formula & space group & system & method & IP [eV] & measured \\
\hline
(11-20) trigonal AlBN2 surface & P3m1 & d_slab = 8.6 Å & DFT (PBEsol) & 5.19 & - \\
(010) monoclinic aluminum tantalum oxide AlTaO4 surface & C2/c & d_slab = 10.0 Å & RPBE & 6.79 & - \\
rhombohedral bismuth telluride Bi2Te3 & R-3m & sheet, number of layers: 3 & PBE+D3(BJ) & 4.92 & Bi2Te3 (R-3m): ionisation energy = 5.3 eV (photoemission threshold) \\
InGaAsSb & R3m & (11-20) surface, 8.8 Å film & HSE06 hybrid DFT & 5.10 & - \\